Calculated properties

r²SCAN+rVV10 gives the reaction SnCl2(g) → SnCl2* (addition to dangling bonds; the Sn atom bridges the two sites) at the two atoms of one dimer (bare Ge and bare Ge) on otherwise Cl-terminated Si(001)-(2×1) (cell area 2.36 nm²) a length of the new Sn-Ge bond in the product (shorter of two) of 2.67 Å and a length of the new Sn-Ge bond in the product (longer of two) of 2.68 Å.